{"compound": "EuNiO3", "space_group": "Pnma", "method": "r²SCAN+U", "average Bader volume per Eu atom [Å^3]": 14.3, "average Bader volume per Ni atom [Å^3]": 7.2, "average Bader volume per O atom [Å^3]": 10.9}
{"compound": "YMg6Zn2", "space_group": "P4/mmm", "method": "r²SCAN", "average Bader volume per Y atom [Å^3]": 19.3, "average Bader volume per Mg atom [Å^3]": 16.3, "average Bader volume per Zn atom [Å^3]": 38.6}
{"compound": "ZrFeAs", "space_group": "I4/mmm", "method": "r²SCAN", "average Bader volume per Zr atom [Å^3]": 14.6, "average Bader volume per Fe atom [Å^3]": 12.7, "average Bader volume per As atom [Å^3]": 21.4}
{"compound": "C16H14O5", "space_group": "P2_1", "method": "r²SCAN+rVV10", "average Bader volume per C atom [Å^3]": 10.0, "average Bader volume per H atom [Å^3]": 5.9, "average Bader volume per O atom [Å^3]": 16.6}
{"compound": "SbOF3", "space_group": "Immm", "method": "r²SCAN+rVV10", "average Bader volume per Sb atom [Å^3]": 8.3, "average Bader volume per O atom [Å^3]": 14.1, "average Bader volume per F atom [Å^3]": 13.2}
{"compound": "C6H12CoN8O8", "space_group": "P-1", "method": "r²SCAN+rVV10", "average Bader volume per Co atom [Å^3]": 8.8, "average Bader volume per C atom [Å^3]": 9.1, "average Bader volume per O atom [Å^3]": 17.2, "average Bader volume per N atom [Å^3]": 13.1, "average Bader volume per H atom [Å^3]": 3.0}
{"compound": "Ba(OH)2·H2O", "space_group": "Pmc2_1", "method": "r²SCAN+rVV10", "average Bader volume per Ba atom [Å^3]": 23.7, "average Bader volume per O atom [Å^3]": 16.1, "average Bader volume per H atom [Å^3]": 1.9}
{"compound": "Mg4Zn3Sb2O12", "space_group": "C2/c", "method": "r²SCAN", "average Bader volume per Mg atom [Å^3]": 4.5, "average Bader volume per Zn atom [Å^3]": 11.1, "average Bader volume per Sb atom [Å^3]": 9.0, "average Bader volume per O atom [Å^3]": 13.7}
{"compound": "Cs6AuH5", "space_group": "C2/m", "method": "r²SCAN+rVV10", "average Bader volume per Cs atom [Å^3]": 42.0, "average Bader volume per Au atom [Å^3]": 47.1, "average Bader volume per H atom [Å^3]": 20.9}
{"compound": "CaRh6P4", "space_group": "P-6m2", "method": "r²SCAN", "average Bader volume per Ca atom [Å^3]": 11.7, "average Bader volume per Rh atom [Å^3]": 14.8, "average Bader volume per P atom [Å^3]": 13.7}
{"compound": "Ti3WNi2", "space_group": "P4/mmm", "method": "r²SCAN", "average Bader volume per Ti atom [Å^3]": 10.1, "average Bader volume per W atom [Å^3]": 21.3, "average Bader volume per Ni atom [Å^3]": 17.0}
{"compound": "barringerite (diiron phosphide)", "method": "r²SCAN", "average Bader volume per Fe atom [Å^3]": 9.7, "average Bader volume per P atom [Å^3]": 13.5}
{"compound": "C7H9LiO9S", "space_group": "P-1", "method": "r²SCAN+rVV10", "average Bader volume per Li atom [Å^3]": 3.2, "average Bader volume per H atom [Å^3]": 2.5, "average Bader volume per C atom [Å^3]": 8.6, "average Bader volume per O atom [Å^3]": 17.2, "average Bader volume per S atom [Å^3]": 5.1}
{"compound": "MgMoNi6", "space_group": "P4/mmm", "method": "r²SCAN", "average Bader volume per Mg atom [Å^3]": 4.8, "average Bader volume per Mo atom [Å^3]": 12.6, "average Bader volume per Ni atom [Å^3]": 12.6}
{"compound": "Hf3Ru2", "space_group": "P4/mmm", "method": "r²SCAN", "average Bader volume per Hf atom [Å^3]": 15.6, "average Bader volume per Ru atom [Å^3]": 21.3}
{"compound": "Sr3Cu2O4F2", "space_group": "I4/mmm", "method": "r²SCAN+U", "average Bader volume per Sr atom [Å^3]": 16.3, "average Bader volume per Cu atom [Å^3]": 10.5, "average Bader volume per O atom [Å^3]": 12.3, "average Bader volume per F atom [Å^3]": 16.4}